Calculated properties

We ran r2SCAN molecular dynamics on the recoil ejection of Si(OH) from the surface of Si0.5Ge0.5(100), with OH on each dimer's Si and H on its Ge, on alternate sides of the row (kick along the outward normal to the group Si(OH) as a whole, which has 2 Si-Si and 1 Si-Ge bonds to the surface and whose Si lies 2.18 Å below the highest atom, 1.22 nm² cell at 0 K, one trajectory after a recoil of 8.413 eV) and found that its force pulling the Si(OH) fragment back toward the surface at 8.79 fs is 3.45 eV/Å, its force pulling the Si(OH) fragment back toward the surface at 19.29 fs is 4.51 eV/Å, its force pulling the Si(OH) fragment back toward the surface at 29.79 fs is 2.86 eV/Å, its force pulling the Si(OH) fragment back toward the surface at 44.79 fs is 1.11 eV/Å, its force pulling the Si(OH) fragment back toward the surface at 61.29 fs is 1.08 eV/Å and its force pulling the Si(OH) fragment back toward the surface at 80.79 fs is 1.00 eV/Å.